Simulation summary

| crystal | system | functional | remark | difference in gas-referenced transition-state energy between the covered and clean surfaces (covered − clean) [eV] |
|---|---|---|---|---|
| the reaction AlH3(N(CH3)3)* → AlH3* + N(CH3)3* on Ir(111) precovered with 11.6 Al per nm² | 1.03 nm² cell | optB88-vdW//rev-vdW-DF2 | the same calculation in rev-vdW-DF2 missed its lab check on clean surfaces' barriers; the barrier may be too high, as the path starts above the reactants' lowest state; the saddle has no imaginary mode on a rigid slab; the search may have missed a lower arrangement of the layer; the clean surface's value is doubtful | 1.54 |
| the reaction Ru(tmm)(CO)3* + O* → Ru(tmm)(CO)2* + CO2* on Ru(0001) precovered with 5.0 O per nm² | 1.59 nm² cell, tmm: trimethylenemethane | RPBE//rev-vdW-DF2 | the clean surface's cell may differ in width; the clean surface's value is doubtful | 1.37 |
| loss of one Si atom from adsorbed SiCH3 to the Mo(110) surface, leaving CH3* and Si*, at a carbon precoverage of 12.5 atoms per nm² | 1.12 nm² surface supercell | r²SCAN+rVV10//rev-vdW-DF2 | the same calculation in rev-vdW-DF2 missed its lab check on clean surfaces' barriers; the layer has a lower arrangement that the search missed; the barrier may be too high, as the path starts above the reactants' lowest state; the surface itself rearranges; counts from the reactant's rearranged layer; the top may be too high, as its layer is in a higher form than the reactant's; may include a further rebuilding of the surface; the barrier may be too low, as DFT didn't follow the whole path | 0.18 |
| reaction Rh(acac)(cod)* → Rh(acac)* + cod* on Rh(111) precovered with 10.2 Si per nm² | 1.57 nm² cell, acac: acetylacetonate, cod: 1,5-cyclooctadiene | RPBE//rev-vdW-DF2 | the barrier may be far too high, as the path may not begin at the reactant's lowest pose; the surface itself rearranges; the clean surface's value is doubtful; only an estimate, as no saddle converged; it binds differently on the clean surface | -2.12 |